Computed values

Q: What does DFT (r2SCAN) give for tetragonal (P42/nmc) Hf0.5Zr0.5O2 doped with 6.25 at.% Ti (cation basis) (fully relaxed Hf15Zr15Ti2O64 supercell, one special quasi-random structure) (remark: the same calculation in r2SCAN+rVV10 missed its lab check; the tetragonal cell is distorted, and is tetragonal only on average; the cell is held, and may deform if free; functionals disagree widely)?
A: The average low-frequency dielectric constant at constant strain is 39.8, the smallest eigenvalue of the static ε_r tensor at zero strain change is 17.9, the intermediate principal static dielectric constant at constant strain is 47.0 and the greatest principal value of the static relative permittivity tensor at zero strain change is 54.7.

Task: estimate the r2SCAN+rVV10 result for HfO2, polar orthorhombic Pca21 structure, O sublattice 3.12% vacant with no charge compensation ((111) film under -2% biaxial epitaxial strain, Hf32O62 cell) (remark: not checked against measurements).
Answer: average low-frequency dielectric constant at constant strain 20.2, clamped out-of-plane dielectric constant of the film (static) 21.4, one third of the trace of the optical dielectric tensor 5.09, κ along the long axis a (static, fixed strain) 18.2, b-axis static k value at fixed strain 21.6 and ε_cc(0) at fixed strain, c being the polar axis 20.9

Task: estimate the DFT (r2SCAN) result for B-doped polar orthorhombic HfO2 (Pca2₁) with B on 12.5% of cation sites and charge-compensating vacancies on 3.12% of O sites (fully relaxed Hf28B4O62 supercell, one special quasi-random structure).
Answer: average low-frequency dielectric constant at constant strain 20.5, κ along the long axis a (static, fixed strain) 17.5, b-axis static k value at fixed strain 21.0 and ε_cc(0) at fixed strain, c being the polar axis 22.9

Task: estimate the DFT (LDA) result for polar orthorhombic (Pca21) ZrO2 with Ge on 6.25% of the cation sites ((001) film at +1% biaxial strain, one quasi-random Zr30Ge2O64 cell) (remark: not checked against measurements).
Answer: average low-frequency dielectric constant at constant strain 27.2, clamped out-of-plane dielectric constant of the film (static) 30.1, one third of the trace of the optical dielectric tensor 5.44, κ along the long axis a (static, fixed strain) 21.0, b-axis static k value at fixed strain 30.3 and ε_cc(0) at fixed strain, c being the polar axis 30.1